Calculated properties

VSi2 (#180), P on Si's site near Si on V's site by RPBE (remark: not checked against measurements) -> formation energy relative to that of off-center P on V's site -0.21 eV
amorphous 5:1:3 indium-gallium-zinc oxide, In atom (bonded to 6 O; 3.27 Å from the defect) at interstitial H (charge -1; as H on metal; nearest metals Zn at 1.7 Å, In at 1.9 Å, In at 2.7 Å, In at 3.3 Å and Ga at 3.3 Å) by r2SCAN (remark: such values missed their lab check, which had only other elements; a learned potential made the glass; usually not the lowest form at this charge) -> QCC C_Q for In-115 -228 MHz, EFG tensor asymmetry 0.44